r2SCAN+rVV10 gives a-H0.43Si0.3N0.17O0.1 (density 2.040 g/cm³) (remark: a learned potential made the glass) a Cahill-Pohl minimum thermal conductivity at 300 K of 1.2 W/mK, a Cahill-Pohl minimum thermal conductivity at high temperature of 1.5 W/mK, a longitudinal sound velocity of 5.91 km s⁻¹ and a transverse speed of sound of 3.29 km s⁻¹.
r2SCAN+rVV10 predicts that amorphous tin zinc oxide (Zn/(Sn+Zn) = 0.31) (remark: a learned potential made the glass) has a Cahill-Pohl minimum thermal conductivity at 300 K of 0.96 W/mK, a Cahill-Pohl minimum thermal conductivity at high temperature of 1.1 W/mK, a longitudinal sound velocity of 5.21 km s⁻¹ and a transverse speed of sound of 2.66 km s⁻¹.
r2SCAN+rVV10 gives a-Ta0.52Ba0.19Ti0.17Ge0.12Ox (remark: a learned potential made the glass) a Cahill-Pohl minimum thermal conductivity at 300 K of 0.72 W/mK, a Cahill-Pohl minimum thermal conductivity at high temperature of 0.77 W/mK, a longitudinal sound velocity of 3.95 km s⁻¹ and a transverse speed of sound of 2.13 km s⁻¹.
r2SCAN+rVV10 gives amorphous aluminum silicon barium oxynitride (Al0.41Si0.32Ba0.27O1.128N0.265) (remark: a learned potential made the glass) a Cahill-Pohl minimum thermal conductivity at 300 K of 0.93 W/mK, a Cahill-Pohl minimum thermal conductivity at high temperature of 1.0 W/mK, a longitudinal sound velocity of 5.32 km s⁻¹ and a transverse speed of sound of 2.97 km s⁻¹.
r2SCAN+rVV10 gives a-Se0.44Ge0.27As0.23S0.06 (remark: a learned potential made the glass; its conductivities tend to be high) a Cahill-Pohl minimum thermal conductivity at 300 K of 0.31 W/mK, a Cahill-Pohl minimum thermal conductivity at high temperature of 0.32 W/mK, a longitudinal sound velocity of 2.54 km s⁻¹ and a transverse speed of sound of 1.40 km s⁻¹.
r2SCAN+rVV10 predicts that amorphous Al32Ta7Te61 oxide (remark: a learned potential made the glass) has a Cahill-Pohl minimum thermal conductivity at 300 K of 0.70 W/mK, a Cahill-Pohl minimum thermal conductivity at high temperature of 0.74 W/mK, a longitudinal sound velocity of 3.71 km s⁻¹ and a transverse speed of sound of 2.15 km s⁻¹.
r2SCAN+rVV10 predicts that a-Sn0.31Zn0.3Mg0.24Ga0.15Ox (remark: a learned potential made the glass) has a Cahill-Pohl minimum thermal conductivity at 300 K of 1.0 W/mK, a Cahill-Pohl minimum thermal conductivity at high temperature of 1.2 W/mK, a longitudinal sound velocity of 5.47 km s⁻¹ and a transverse speed of sound of 2.82 km s⁻¹.
r2SCAN+rVV10 gives a-Si0.51B0.31Al0.18Ox (remark: a learned potential made the glass) a Cahill-Pohl minimum thermal conductivity at 300 K of 0.97 W/mK, a Cahill-Pohl minimum thermal conductivity at high temperature of 1.1 W/mK, a longitudinal sound velocity of 5.37 km s⁻¹ and a transverse speed of sound of 3.14 km s⁻¹.
r2SCAN+rVV10 predicts that amorphous Ge49In20Se31 (remark: a learned potential made the glass; its conductivities tend to be high) has a Cahill-Pohl minimum thermal conductivity at 300 K of 0.45 W/mK, a Cahill-Pohl minimum thermal conductivity at high temperature of 0.47 W/mK, a longitudinal sound velocity of 3.45 km s⁻¹ and a transverse speed of sound of 1.90 km s⁻¹.
r2SCAN+rVV10 gives amorphous Si26As14Ge12Te48 (remark: a learned potential made the glass; its conductivities tend to be high) a Cahill-Pohl minimum thermal conductivity at 300 K of 0.29 W/mK, a Cahill-Pohl minimum thermal conductivity at high temperature of 0.29 W/mK, a longitudinal sound velocity of 2.53 km s⁻¹ and a transverse speed of sound of 1.39 km s⁻¹.
r2SCAN+rVV10 predicts that a-Si0.46Ge0.29Al0.13B0.12Ox (remark: a learned potential made the glass) has a Cahill-Pohl minimum thermal conductivity at 300 K of 0.92 W/mK, a Cahill-Pohl minimum thermal conductivity at high temperature of 1.0 W/mK, a longitudinal sound velocity of 4.90 km s⁻¹ and a transverse speed of sound of 2.94 km s⁻¹.
r2SCAN+rVV10 predicts that amorphous Si53Al47 oxynitride with 39% N (remark: a learned potential made the glass) has a Cahill-Pohl minimum thermal conductivity at 300 K of 1.5 W/mK, a Cahill-Pohl minimum thermal conductivity at high temperature of 2.0 W/mK, a longitudinal sound velocity of 8.45 km s⁻¹ and a transverse speed of sound of 4.80 km s⁻¹.
r2SCAN+rVV10 predicts that a-Se0.51Sb0.23As0.17P0.09 (remark: a learned potential made the glass; its conductivities tend to be high) has a Cahill-Pohl minimum thermal conductivity at 300 K of 0.29 W/mK, a Cahill-Pohl minimum thermal conductivity at high temperature of 0.29 W/mK, a longitudinal sound velocity of 2.37 km s⁻¹ and a transverse speed of sound of 1.28 km s⁻¹.
r2SCAN+rVV10 predicts that a-Se0.55S0.19Ge0.15As0.11 (remark: a learned potential made the glass; its conductivities tend to be high) has a Cahill-Pohl minimum thermal conductivity at 300 K of 0.25 W/mK, a Cahill-Pohl minimum thermal conductivity at high temperature of 0.26 W/mK, a longitudinal sound velocity of 2.13 km s⁻¹ and a transverse speed of sound of 1.15 km s⁻¹.
r2SCAN+rVV10 predicts that a-Ti0.61Pb0.39Ox (remark: a learned potential made the glass) has a Cahill-Pohl minimum thermal conductivity at 300 K of 0.68 W/mK, a Cahill-Pohl minimum thermal conductivity at high temperature of 0.72 W/mK, a longitudinal sound velocity of 3.76 km s⁻¹ and a transverse speed of sound of 1.95 km s⁻¹.
r2SCAN+rVV10 gives a-Al0.62P0.25Na0.13Ox (remark: a learned potential made the glass) a Cahill-Pohl minimum thermal conductivity at 300 K of 1.1 W/mK, a Cahill-Pohl minimum thermal conductivity at high temperature of 1.3 W/mK, a longitudinal sound velocity of 6.11 km s⁻¹ and a transverse speed of sound of 3.45 km s⁻¹.
r2SCAN+rVV10 gives a-Se0.39S0.31Ge0.23As0.07 (remark: a learned potential made the glass; its conductivities tend to be high) a Cahill-Pohl minimum thermal conductivity at 300 K of 0.28 W/mK, a Cahill-Pohl minimum thermal conductivity at high temperature of 0.28 W/mK, a longitudinal sound velocity of 2.28 km s⁻¹ and a transverse speed of sound of 1.28 km s⁻¹.
r2SCAN+rVV10 gives amorphous Hf85Zr9Sc6 oxynitride with 50% N (remark: a learned potential made the glass) a Cahill-Pohl minimum thermal conductivity at 300 K of 0.91 W/mK, a Cahill-Pohl minimum thermal conductivity at high temperature of 1.0 W/mK, a longitudinal sound velocity of 4.86 km s⁻¹ and a transverse speed of sound of 2.52 km s⁻¹.
r2SCAN+rVV10 predicts that amorphous Ge43S40Te17 (remark: a learned potential made the glass; its conductivities tend to be high) has a Cahill-Pohl minimum thermal conductivity at 300 K of 0.37 W/mK, a Cahill-Pohl minimum thermal conductivity at high temperature of 0.37 W/mK, a longitudinal sound velocity of 2.85 km s⁻¹ and a transverse speed of sound of 1.61 km s⁻¹.
r2SCAN+rVV10 gives amorphous silicon aluminum oxynitride (Si0.89Al0.11O1.076N0.579) (remark: a learned potential made the glass) a Cahill-Pohl minimum thermal conductivity at 300 K of 1.3 W/mK, a Cahill-Pohl minimum thermal conductivity at high temperature of 1.7 W/mK, a longitudinal sound velocity of 7.74 km s⁻¹ and a transverse speed of sound of 4.49 km s⁻¹.
r2SCAN+rVV10 gives a-Zn0.8Ge0.2Ox (remark: a learned potential made the glass) a Cahill-Pohl minimum thermal conductivity at 300 K of 0.91 W/mK, a Cahill-Pohl minimum thermal conductivity at high temperature of 1.0 W/mK, a longitudinal sound velocity of 4.92 km s⁻¹ and a transverse speed of sound of 2.43 km s⁻¹.
r2SCAN+rVV10 gives amorphous As11Te59Se30 (remark: a learned potential made the glass; its conductivities tend to be high) a Cahill-Pohl minimum thermal conductivity at 300 K of 0.23 W/mK, a Cahill-Pohl minimum thermal conductivity at high temperature of 0.23 W/mK, a longitudinal sound velocity of 2.11 km s⁻¹ and a transverse speed of sound of 1.14 km s⁻¹.
r2SCAN+rVV10 gives a-AlLaOx (Al:La = 60:40) (remark: a learned potential made the glass) a Cahill-Pohl minimum thermal conductivity at 300 K of 0.98 W/mK, a Cahill-Pohl minimum thermal conductivity at high temperature of 1.1 W/mK, a longitudinal sound velocity of 5.57 km s⁻¹ and a transverse speed of sound of 2.92 km s⁻¹.
r2SCAN+rVV10 predicts that a-Zn0.31Sn0.3In0.29Ga0.1Ox (remark: a learned potential made the glass) has a Cahill-Pohl minimum thermal conductivity at 300 K of 0.94 W/mK, a Cahill-Pohl minimum thermal conductivity at high temperature of 1.1 W/mK, a longitudinal sound velocity of 5.19 km s⁻¹ and a transverse speed of sound of 2.55 km s⁻¹.
r2SCAN+rVV10 predicts that amorphous silicon magnesium oxynitride (Si0.86Mg0.14O1.24N0.413) (remark: a learned potential made the glass) has a Cahill-Pohl minimum thermal conductivity at 300 K of 1.3 W/mK, a Cahill-Pohl minimum thermal conductivity at high temperature of 1.6 W/mK, a longitudinal sound velocity of 7.24 km s⁻¹ and a transverse speed of sound of 4.17 km s⁻¹.
r2SCAN+rVV10 predicts that amorphous hafnium lanthanum silicon oxynitride (Hf0.5La0.39Si0.11O1.475N0.22) (remark: a learned potential made the glass) has a Cahill-Pohl minimum thermal conductivity at 300 K of 0.81 W/mK, a Cahill-Pohl minimum thermal conductivity at high temperature of 0.88 W/mK, a longitudinal sound velocity of 4.59 km s⁻¹ and a transverse speed of sound of 2.35 km s⁻¹.
r2SCAN+rVV10 predicts that amorphous In55Ge21Sn14W10 oxide (remark: a learned potential made the glass) has a Cahill-Pohl minimum thermal conductivity at 300 K of 0.84 W/mK, a Cahill-Pohl minimum thermal conductivity at high temperature of 0.92 W/mK, a longitudinal sound velocity of 4.62 km s⁻¹ and a transverse speed of sound of 2.35 km s⁻¹.
r2SCAN+rVV10 gives amorphous Al70B25Zr5 oxide (remark: a learned potential made the glass) a Cahill-Pohl minimum thermal conductivity at 300 K of 1.4 W/mK, a Cahill-Pohl minimum thermal conductivity at high temperature of 1.8 W/mK, a longitudinal sound velocity of 7.70 km s⁻¹ and a transverse speed of sound of 4.19 km s⁻¹.
r2SCAN+rVV10 predicts that amorphous Al65Si35 oxynitride with 37% N (remark: a learned potential made the glass) has a Cahill-Pohl minimum thermal conductivity at 300 K of 1.5 W/mK, a Cahill-Pohl minimum thermal conductivity at high temperature of 2.0 W/mK, a longitudinal sound velocity of 8.40 km s⁻¹ and a transverse speed of sound of 4.73 km s⁻¹.
r2SCAN+rVV10 gives amorphous silicon aluminum yttrium oxynitride (Si0.52Al0.35Y0.13O1.392N0.246) (remark: a learned potential made the glass) a Cahill-Pohl minimum thermal conductivity at 300 K of 1.2 W/mK, a Cahill-Pohl minimum thermal conductivity at high temperature of 1.5 W/mK, a longitudinal sound velocity of 6.69 km s⁻¹ and a transverse speed of sound of 3.76 km s⁻¹.
r2SCAN+rVV10 gives a-In0.53Al0.3Ga0.11Si0.06Ox (remark: a learned potential made the glass) a Cahill-Pohl minimum thermal conductivity at 300 K of 1.0 W/mK, a Cahill-Pohl minimum thermal conductivity at high temperature of 1.1 W/mK, a longitudinal sound velocity of 5.38 km s⁻¹ and a transverse speed of sound of 2.78 km s⁻¹.
r2SCAN+rVV10 gives a-SiCNH (atomic ratio Si:C:N:H = 21:45:26:8, density 2.887 g/cm³) (remark: a learned potential made the glass; the alloy has partly unmixed) a Cahill-Pohl minimum thermal conductivity at 300 K of 1.8 W/mK, a Cahill-Pohl minimum thermal conductivity at high temperature of 3.1 W/mK, a longitudinal sound velocity of 11.2 km s⁻¹ and a transverse speed of sound of 6.33 km s⁻¹.